PBEsol run on NaLiGa2Te4 (sodium lithium gallium telluride) (space group I-4, No. 82) finished: mean atomic volume = 31.7 Å^3/atom
PBEsol run on Ge2TiSiN4O2 (space group P1) finished: crystal density = 3.670 g/cm^3, average nearest-neighbor distance = 1.740 angstrom, a-axis lattice constant = 5.150 angstrom, cell parameter along the b axis = 5.532 angstrom, c = 5.533 angstrom, mean interatomic distance between silicon and its 4 nearest neighbouring atoms = 1.713 angstrom
r2SCAN run on CaPd2P2 (calcium palladium phosphide) (space group I4/mmm, No. 139) finished: average DOS within approximately ±0.4 eV of the Fermi level = 0.360 states/eV per atom
PBE run on Sn2ZnO3 (tin zinc oxide), freestanding sheet finished: a-axis lattice constant = 3.872 angstrom, cell parameter along the b axis = 11.48 angstrom, vertical distance between the top and bottom atoms = 3.016 angstrom